Formula; Symmetry; System; Theory; Result
VCo2Si2; #139; same cell size and shape as Co2ZrSi2; PBEsol; "elastic constant C13 102.9 GPa; elastic constant C33 278.8 GPa; elastic constant C44 39.58 GPa; maximum spin magnetic moment on a single atom 0.847 Bohr magnetons; Voigt-Reuss-Hill Poisson ratio ν_VRH 0.284; longitudinal acoustic velocity (polycrystalline average) 5.635 km s⁻¹"
Al4In2As5P; #156; -; r2SCAN; "elastic constant C13 34.70 GPa; elastic constant C33 151.7 GPa; elastic constant C44 31.50 GPa; Voigt-Reuss-Hill Poisson ratio ν_VRH 0.270; estimated Vickers hardness (empirical correlation) 5.845 GPa; longitudinal acoustic velocity (polycrystalline average) 5.372 km s⁻¹"
ScCuSe2; #156; -; r2SCAN; "elastic constant C13 48.91 GPa; elastic constant C33 124.5 GPa; elastic constant C44 24.84 GPa; Voigt-Reuss-Hill Poisson ratio ν_VRH 0.318; longitudinal acoustic velocity (polycrystalline average) 4.736 km s⁻¹; transverse wave speed c_T in a polycrystalline solid 2.447 km s⁻¹"
NiRhMo2; #123; -; r2SCAN; "elastic constant C13 197.9 GPa; elastic constant C33 400.5 GPa; elastic constant C44 168.3 GPa; Voigt-Reuss-Hill Poisson ratio ν_VRH 0.294; longitudinal acoustic velocity (polycrystalline average) 6.433 km s⁻¹; transverse wave speed c_T in a polycrystalline solid 3.473 km s⁻¹"
Pt2VSSe5; #156; -; rVV10; "elastic constant C13 32.40 GPa; elastic constant C33 47.77 GPa; elastic constant C44 21.73 GPa; maximum spin magnetic moment on a single atom 1.466 Bohr magnetons; Voigt-Reuss-Hill Poisson ratio ν_VRH 0.302"
Ag3Gd3Si2Ge; #189; -; PBEsol; "elastic constant C13 71.88 GPa; elastic constant C33 156.6 GPa; elastic constant C44 71.22 GPa; maximum spin magnetic moment on a single atom 6.955 Bohr magnetons; Voigt-Reuss-Hill Poisson ratio ν_VRH 0.259; longitudinal acoustic velocity (polycrystalline average) 4.403 km s⁻¹"
GaAl4P2As3; I-4m2; -; PBEsol; "elastic constant C13 57.73 GPa; elastic constant C33 116.4 GPa; elastic constant C44 54.81 GPa; Voigt-Reuss-Hill Poisson ratio ν_VRH 0.266; estimated Vickers hardness (empirical correlation) 6.463 GPa; longitudinal acoustic velocity (polycrystalline average) 6.170 km s⁻¹"
NiPtCo4; #187; -; PBEsol; "elastic constant C13 139.1 GPa; elastic constant C33 427.7 GPa; elastic constant C44 94.40 GPa; maximum spin magnetic moment on a single atom 1.784 Bohr magnetons; Voigt-Reuss-Hill Poisson ratio ν_VRH 0.292; longitudinal acoustic velocity (polycrystalline average) 5.793 km s⁻¹"
CuSrO2; #123; same cell size and shape as SrAgO2; r2SCAN; "elastic constant C13 13.18 GPa; elastic constant C33 138.1 GPa; elastic constant C44 35.39 GPa; Voigt-Reuss-Hill Poisson ratio ν_VRH 0.217; longitudinal acoustic velocity (polycrystalline average) 4.886 km s⁻¹; transverse wave speed c_T in a polycrystalline solid 2.936 km s⁻¹"
Ru3PuB2; #191; -; PBEsol; "elastic constant C13 161.8 GPa; elastic constant C33 429.5 GPa; elastic constant C44 132.4 GPa; maximum spin magnetic moment on a single atom 4.487 Bohr magnetons; Voigt-Reuss-Hill Poisson ratio ν_VRH 0.285; longitudinal acoustic velocity (polycrystalline average) 5.788 km s⁻¹"
VReS2Se2; #187; -; rVV10; "elastic constant C13 25.68 GPa; elastic constant C33 78.42 GPa; elastic constant C44 18.98 GPa; maximum spin magnetic moment on a single atom 0.249 Bohr magnetons; Voigt-Reuss-Hill Poisson ratio ν_VRH 0.234"
CuFeHf2; #123; -; PBEsol; "elastic constant C13 125.5 GPa; elastic constant C33 221.8 GPa; elastic constant C44 49.61 GPa; Voigt-Reuss-Hill Poisson ratio ν_VRH 0.350; longitudinal acoustic velocity (polycrystalline average) 4.280 km s⁻¹; transverse wave speed c_T in a polycrystalline solid 2.056 km s⁻¹"
ZnPt5Co4; #123; -; LDA; "elastic constant C13 197.0 GPa; elastic constant C33 357.7 GPa; elastic constant C44 132.5 GPa; maximum spin magnetic moment on a single atom 1.783 Bohr magnetons; m_L (most magnetic element) 0.085 Bohr magnetons; Voigt-Reuss-Hill Poisson ratio ν_VRH 0.303"
SnCdRb2Te4; #121; -; r2SCAN; "elastic constant C13 7.92 GPa; elastic constant C33 47.76 GPa; elastic constant C44 8.89 GPa; Voigt-Reuss-Hill Poisson ratio ν_VRH 0.253; longitudinal acoustic velocity (polycrystalline average) 2.474 km s⁻¹; transverse wave speed c_T in a polycrystalline solid 1.423 km s⁻¹"
ordered Cd0.5Zn0.5S; #123; same cell size and shape as CdZnSe2; N12; "elastic constant C13 36.63 GPa; elastic constant C33 45.02 GPa; elastic constant C44 37.98 GPa; Voigt-Reuss-Hill Poisson ratio ν_VRH 0.312; longitudinal acoustic velocity (polycrystalline average) 3.589 km s⁻¹; transverse wave speed c_T in a polycrystalline solid 1.874 km s⁻¹"
Au2AlGaO4; R-3m; -; GAM; "elastic constant C13 71.88 GPa; elastic constant C33 357.2 GPa; elastic constant C44 32.95 GPa; Voigt-Reuss-Hill Poisson ratio ν_VRH 0.313; longitudinal acoustic velocity (polycrystalline average) 4.851 km s⁻¹; transverse wave speed c_T in a polycrystalline solid 2.531 km s⁻¹"
Sr2AsI; R-3m; -; rev-vdW-DF2; "elastic constant C13 17.49 GPa; elastic constant C33 43.86 GPa; elastic constant C44 19.04 GPa; Voigt-Reuss-Hill Poisson ratio ν_VRH 0.236; longitudinal acoustic velocity (polycrystalline average) 3.508 km s⁻¹; transverse wave speed c_T in a polycrystalline solid 2.061 km s⁻¹"
Y2InGaC2O2; P3m1; -; r2SCAN; "elastic constant C13 90.38 GPa; elastic constant C33 242.5 GPa; elastic constant C44 68.67 GPa; Voigt-Reuss-Hill Poisson ratio ν_VRH 0.264; longitudinal acoustic velocity (polycrystalline average) 6.562 km s⁻¹; transverse wave speed c_T in a polycrystalline solid 3.716 km s⁻¹"
NiAs-type SnIr; -; -; PBEsol; "elastic constant C13 141.0 GPa; elastic constant C33 311.3 GPa; elastic constant C44 108.2 GPa; Voigt-Reuss-Hill Poisson ratio ν_VRH 0.346; longitudinal acoustic velocity (polycrystalline average) 4.342 km s⁻¹; transverse wave speed c_T in a polycrystalline solid 2.104 km s⁻¹"
FeTiN; #129; -; r2SCAN; "elastic constant C13 115.6 GPa; elastic constant C33 372.9 GPa; elastic constant C44 134.9 GPa; maximum spin magnetic moment on a single atom 2.757 Bohr magnetons; Voigt-Reuss-Hill Poisson ratio ν_VRH 0.223; longitudinal acoustic velocity (polycrystalline average) 8.004 km s⁻¹"
AlB4P3As2; R3m; -; GFN1-xTB (tight binding); "elastic constant C13 54.93 GPa; elastic constant C33 297.1 GPa; elastic constant C44 56.75 GPa; Voigt-Reuss-Hill Poisson ratio ν_VRH 0.237; estimated Vickers hardness (empirical correlation) 12.19 GPa; longitudinal acoustic velocity (polycrystalline average) 7.975 km s⁻¹"
Cs2Rb2Mg4Sb3As; I4mm; on the lattice of Cs2K2Mg4Sb3As; PBEsol; "elastic constant C13 14.19 GPa; elastic constant C33 30.71 GPa; elastic constant C44 8.51 GPa; Voigt-Reuss-Hill Poisson ratio ν_VRH 0.255; longitudinal acoustic velocity (polycrystalline average) 3.147 km s⁻¹; transverse wave speed c_T in a polycrystalline solid 1.803 km s⁻¹"
dialuminum tritelluride; #109; -; r2SCAN; "elastic constant C13 7.53 GPa; elastic constant C33 32.22 GPa; elastic constant C44 15.07 GPa; Voigt-Reuss-Hill Poisson ratio ν_VRH 0.238; longitudinal acoustic velocity (polycrystalline average) 3.073 km s⁻¹; transverse wave speed c_T in a polycrystalline solid 1.802 km s⁻¹"
Al2Ir3Mn; #164; -; PBEsol; "elastic constant C13 144.6 GPa; elastic constant C33 455.4 GPa; elastic constant C44 109.0 GPa; maximum spin magnetic moment on a single atom 3.376 Bohr magnetons; E_MAE (easy axis > 0) 0.328 meV/atom; uniaxial magnetocrystalline anisotropy constant K_u (positive for easy axis) 3.918 MJ/m³"